Calculated properties

Formula; Space group; System; Method; Result
MgPbGe2N4; Cm; at 2 GPa; rev-vdW-DF2; effective mass of electrons 0.56 m₀
monoclinic Ge2SiN4; Cc, #9; +1.2% [100]/[010] shear strain; HSE06@PBE; calculated direct gap Eg,dir 3.900 eV